First-principles data

At the r²SCAN level, TaMn2Fe5 [I4/mmm] shows a ρλ along the worst axis of 43.0 ×10⁻¹⁶ Ω m².
At the r²SCAN level, Mg$_4$Pd$_2$In$_3$ [C2/m] shows a ρλ along the worst axis of 23.8 ×10⁻¹⁶ Ω m².